Simulation summary

hydroxylated anatase TiO2(001) at a terminal OH coverage of 4.7 nm⁻², surface Ti atom (bonded to 5 O, and to F of the adsorbate; 1.6 Å below the adsorbate-free surface's top heavy atom; one of 2 alike) beside reacted XeF2 (split into Xe (with no bond to the surface) and 2 × F (on Ti)), surface coverage 0.78 nm⁻²
functional: HSE06 ΔSCF on r2SCAN+rVV10 geometries
remark: its lab check passed, but had no case like this; the real surface's full reconstruction is left out; its calibration, in a metal, may not carry over; other products may be lower; less sure for a transition metal in a compound
Ti 2p3/2 core ionization energy (relative to the vacuum level of the surface with no adsorbate, calibrated using one experimental peak): 463.79 eV

the aqueous cleavage of the Mo-O bond of MoO2(OH)-OMoO2OH (a cluster model of MoO3) by H2PO4⁻, 3 further explicit waters, etchant at 1 mol/L, an alternative to the lowest path found, a path on which the metal first binds the new group
functional: LC-ωPBE-D3(BJ)/SMD//B3LYP-D4
remark: this method missed its lab check; the vibrations don't confirm a saddle; the metal has fewer neighbors than in many solids, so may react far more easily than its film; the metal may hold too few waters; ωB97M-V's barriers on metals are below measured ones; forms with a further bridge, which can be much lower, were left out
ΔG‡ at 25 °C (maximum rise in G from the reactants or any prior minimum): 33.2 kJ mol⁻¹

tetragonal SrTiO3 (I4/mcm), vacancy–H complex (V(Ti)–H(i)), charge -3, C1 but nearly Cs symmetry, local vibrational mode: the only one, mainly a stretch of O-H
functional: PBEsol at r2SCAN's lattice
remark: the perfect host has unstable modes in r2SCAN
harmonic frequency: 3441 cm⁻¹

RuAl (Pm-3m), Br diffusing interstitially, exposed to Br2 at 1 bar, extrapolated from infinite dilution, ignoring compound formation
functional: RPBE + harmonic transition-state theory on rescaled r2SCAN geometries and vibrations
remark: not checked against measurements; the small cell strains the interstitial, raising its energy; the small cell strains the saddle, raising its energy
base-10 logarithm of the permeability in atoms per meter per second at 100 °C: -88.8
base-10 logarithm of the permeability in atoms per meter per second at 400 °C: -41.3
base-10 logarithm of the permeability in atoms per meter per second at 800 °C: -19.2

the reaction AlH2(CH3)* → AlH(CH3)* + H* on Al/Cu-terminated η2-CuAl(001) (axes b < c < a)
functional: RPBE//rev-vdW-DF2
activation barrier relative to the adsorbed reactant: 0.64 eV
transition-state level on the energy profile, with the gas-phase reactant as zero: -1.08 eV

fluorite CaF2, interstitial S atom (S(i)), in the lowest-energy configuration along its migration path
functional: PBEsol
remark: a rival form or path lies close; not checked against measurements
min eig(Pij), elastic dipole tensor, q = +2, EF − E_VBM = 0 (positive for expansion): 15.3 eV
P2 (principal elastic dipole components ordered P1 ≤ P2 ≤ P3, positive = expansive), q = +2, EF = E_VBM: 15.3 eV
highest elastic dipole principal value for the defect with charge +2, Fermi level at the top of the valence band (expansion positive): 16.9 eV

SiH2I2* ⟶ SiHI2* + H* on a 15.8 nm⁻² Si-precovered, Si-terminated PtSi(011) surface (b < a < c), 1.58 nm² surface supercell
functional: optB88-vdW//rev-vdW-DF2
remark: the same calculation in rev-vdW-DF2 missed its lab check on clean surfaces' barriers; the search may have missed a lower arrangement of the layer; it binds differently on the clean surface
change in apparent activation energy relative to the clean surface, both measured from the gas phase: 0.02 eV

NbC (Fm-3m), vacancy-mediated In diffusion, replacing niobium, with a niobium-site vacancy as its partner
functional: r²SCAN
remark: not checked against measurements; an upper bound; activation energies built on it missed their lab check
migration energy for three-dimensional diffusion: 3.96 eV
highest saddle-point energy for solute jumps, relative to the most stable solute–vacancy pair: 1.47 eV

sapphire (Al2O3), Pt substitutional on Al (Pt(Al)), orientationally averaged, 1×10²⁰ cm⁻³ defects in the -3 charge state, Pt displaced from the lattice site on relaxation, without phonon–carrier scattering
functional: r2SCAN + T-matrix and Boltzmann transport
remark: this method missed its lab check on dopants that give free carriers; the defect's scattering is probably a little low; may not be converged in the phonon mesh
kL (T = 300 K, boundary scattering length 20 nm): 9.08 W m⁻¹ K⁻¹
kL (T = 300 K, boundary scattering length 100 nm): 12.6 W m⁻¹ K⁻¹
kL (T = 300 K, boundary scattering length 1000 nm): 16.5 W m⁻¹ K⁻¹

Al(CH3CH(CH2)CH3)Cl2* on D0₂₃-ZrAl3(110) (Al-terminated)
functional: rev-vdW-DF2
minimum Al(ads)-Al(surf) bond distance: 2.93 Å
nearest surface Zr distance from adsorbate Al: 2.93 Å
nearest surface Al distance from adsorbate Cl: 2.32 Å
intra-adsorbate Al–C bond length: 1.99 Å
C–C bond distance in the adsorbate: 1.53 Å
longest aluminum-chlorine bond length in the adsorbate: 2.45 Å

amorphous indium gallium oxide with an atomic In:Ga ratio of 1:1, O atom (bonded to 3 In and 1 Ga; to 3 In without the defect; 2.24 Å from the defect) at an O vacancy with one H 2.1 Å away (charge -1; as H on metal; the missing O was bonded to 2 In and 1 Ga; the metals nearest to the vacant site are Ga at 1.6 Å, In at 2.0 Å, In at 2.2 Å, In at 3.7 Å and Ga at 3.7 Å)
functional: LAK on r2SCAN geometries
remark: such values missed their lab check; a learned potential made the glass; it may ionize in a larger cell; metals trap two of the electrons, and in HSE06 such forms are almost never as stable as charge +1
C_Q(¹⁷O): 2.43 MHz

Al2O3/Al0.25Ga0.75N(0001) interface with a nearby nitrogen vacancy, 6.1 Å into the Al0.25Ga0.75N from interface 2 (N-face (000-1) Al0.25Ga0.75N against Al2O3), site bonded to 1 Al + 3 Ga
functional: HSE06
remark: one site in one model; this method missed its lab check
trap energy ET − Ev in Al0.25Ga0.75N band-edge reference, vertical transition 0 → -1: 4.23 eV
ionic relaxation energy in charge state -1 after a vertical transition from charge state 0: 0.77 eV
trap energy ET − Ev in Al0.25Ga0.75N band-edge reference, vertical transition -1 → 0: 2.63 eV
ionic relaxation energy in charge state 0 after a vertical transition from charge state -1: 0.83 eV
mass-weighted displacement ΔQ between charge states 0 and -1: 2.8 amu^½ Å

adsorbed H atom on the Si-terminated Mo3Si(110) surface precovered with 14.8 F atoms/nm², 1.35 nm² surface supercell
functional: rev-vdW-DF2
remark: the surface itself rearranges; the layer rearranges into a lower form than its reference; may include a further rebuilding of the surface
nearest surface Mo distance from adsorbate H: 1.88 Å

amorphous indium gallium oxide with an atomic In:Ga ratio of 2:1, O atom (bonded to 1 In and 2 Ga; 2.76 Å from the defect) at an O vacancy holding one H (charge +1; as H on metal; the missing O was bonded to 2 In and 2 Ga; nearest metals Ga at 1.8 Å, In at 2.2 Å, Ga at 2.3 Å, In at 2.4 Å and Ga at 3.4 Å)
functional: HSE06 on r2SCAN geometries
remark: such values missed their lab check; a learned potential made the glass; the structure isn't a minimum in HSE06
C_Q(¹⁷O): 6.46 MHz

Ir adatom on Ag(110)
functional: transition-state theory on RPBE with r2SCAN+rVV10's prefactor
remark: the same calculation in r2SCAN+rVV10 missed its lab check on barriers; the adatom is metastable, as it's lower once it enters or rearranges the surface; functionals disagree on its spin
single-path hopping rate in the second most favourable direction at 25 °C: 7.3e-17 s⁻¹
single-path hopping rate in the second most favourable direction at 100 °C: 4.2e-11 s⁻¹
single-path hopping rate in the second most favourable direction at 250 °C: 0.00016 s⁻¹
single-path hopping rate in the second most favourable direction at 400 °C: 0.68 s⁻¹

dissociation of adsorbed N2H4 into adsorbed NH2NH and H on Ir(211) at an EtCp precoverage of 1.6 nm⁻², 1.82 nm² surface supercell
functional: r2SCAN+rVV10//rev-vdW-DF2
remark: not checked against measurements
reaction energy with each species adsorbed separately: -0.80 eV

CoSi2(111) (bare, Si-Co-Si termination), surface Co atom (bonded to 7 Si, and to Al of the adsorbate; 0.6 Å below the adsorbate-free surface's top heavy atom) beside intact adsorbed AlMeCl2, surface coverage 0.91 nm⁻²
functional: RPBE ΔSCF on r2SCAN+rVV10 geometries
remark: its lab check passed, but had no case like this; at best metastable, as a reacted form is lower
ΔEB(Co 2p3/2) relative to the substrate line: 0.13 eV

one Hf adatom at the A step of Os(0001), the step with a square microfacet
functional: r2SCAN+rVV10
remark: this method missed its lab check on barriers; the program warned about an electronic state
energy barrier for an adatom at the upper step edge to hop down to the lower terrace: 0.817 eV
interlayer diffusion barrier by the exchange (push-out) mechanism, from the upper step edge: 0.967 eV

solid Pd(C10H5F7NO)2 (C10H5F7NO has SMILES [O-]C(=Cc1ccccn1)C(F)(F)C(F)(F)C(F)(F)F), molecular solid, space group: P21/c, formula units per primitive cell: 2
functional: rev-vdW-DF2
remark: this method missed its lab check on differences between like compounds; this functional's sublimation energies depend on the pseudopotentials
ΔH_sub(298 K): 157.8 kJ mol⁻¹

argutite (GeO2), Cu substitutional on Ge (Cu(Ge)), charge -2, spin 1/2, about C2h symmetry, nucleus: Ge with 6 O at 1.80 to 1.93 Å, 2.83 Å from the atom with the most spin, mean of 2 alike
functional: HSE06
remark: the isotropic part lacks core polarization
isotropic ⁷³Ge hyperfine constant: 3.65 MHz
⁷³Ge axial hyperfine parameter b (defined by A∥ = a + 2b): 0.10 MHz

one additional F atom incorporated in an amorphous Ti35Al15N50 matrix, ground-state site, average across supercells
functional: r²SCAN
remark: a most stable site has a host atom moved to another place, and a lower one may have been missed; a learned potential made the glass
coordination number of F: 2.3

amorphous indium gallium oxide with an atomic In:Ga ratio of 3:1, In atom (bonded to 6 O; 3.45 Å from the defect) at an O vacancy holding one H (charge -1; as H on metal; the missing O was bonded to 3 In and 1 Ga; nearest metals In at 1.9 Å, In at 2.0 Å, Ga at 2.1 Å, In at 2.7 Å and Ga at 3.7 Å)
functional: r²SCAN
remark: not checked against measurements; a learned potential made the glass; it may ionize in a larger cell; metals trap two of the electrons, and in HSE06 such forms are almost never as stable as charge +1; without the cell's charged background, about 0.2 eV higher per unit of positive charge; with the core hole its sign may differ
ΔEB(In 1s, initial state) with respect to the pristine-film In average: 0.19 eV
initial-state In 1s core-level binding energy shift relative to the same atom in the defect-free structure: 0.22 eV

4H-SiC (P63mc), Si on C's site next to Ti on Si's site, 4H polytype, charge +3, spin 1/2, on the quasi-cubic site of C and the quasi-cubic site of Si, about Cs symmetry, nucleus: Ti with 2 Si at 2.25 to 2.29 Å and 4 C at 2.33 to 2.63 Å, part of the defect and with the most spin
functional: r2SCAN on HSE06 geometries
remark: transition-metal guests' couplings missed their lab check; the ground state is unsure; the orbital term is left out, and may be large; in a test radical the isotropic part was over 25% off the all-electron value
A_dip(⁴⁷Ti) (A∥ = A_iso + 2A_dip): 7.54 MHz

OH-terminated α-cristobalite SiO2(101), 4.9 single SiOH/nm², reaction O-W(NtBu)2(NMe2)* + OH → O-W(NtBu)2(OH)* + NMe2 (ligand's substitution by a radical; following O-H* + W(NtBu)2(NMe2)2 → O-W(NtBu)2(NMe2)* + HNMe2; the grafted W is bonded to one O of the surface), surface cell area 1.63 nm²
functional: r2SCAN+rVV10
remark: not checked against measurements; depends on whether the radical takes a hydrogen bond; the surface has already gained unpaired spins
barrier height referenced to the adsorbed state: 0.51 eV
overall activation energy, largest rise from any state to a later one, with desorption included: 0.93 eV